DFT results

W3Se4STe (#8) | vdW-DF (remark: doubtful: it includes the strain energy of another functional's geometry) | ΔE_mix vs. Cm W3Se5Te and Cm W3S5Te: 2.294 meV/atom